Compound & Symmetry & System & Theory & Remark & Rigid ΔW_sep per Te atom (doped minus pure crystal) [eV] & Maximum traction under rigid separation (estimated at the r2SCAN peak-traction opening) [GPa] & Relative change in peak traction compared with the pure crystal, estimated at the r2SCAN peak opening [%] \\
\hline
Rh & Fm-3m, no. 225 & decohesion at a (111) layer of tellurium atoms substituting for rhodium, Te areal density 4.0 nm⁻², i.e. 1 per 4 in-plane primitive cells, uncharged cell, interlayer spacing 2.19 Å at the cut & r2SCAN+rVV10 on r2SCAN geometries & not checked against measurements & -1.89 & 28.0 & -24.5 \\